Simulation summary

an O vacancy with added F near the interface of HfO2 on GaN(0001), 0.8 Å into the amorphous HfO2 from interface 1, the Ga face, (0001), of GaN against HfO2 / DFT-r2SCAN (remark: one site in one model; includes a wider rearrangement of the stack; a lower structure may be missing; not checked against measurements) / passivation energy ΔE_pass w.r.t. molecular F2 at E_F − E_VBM = E_g/2 in GaN (< 0 if exothermic): -5.63 eV / reaction energy for defect + HF → passivated defect + 1/2 H2 (negative if exothermic), Fermi level at midgap of GaN: -2.81 eV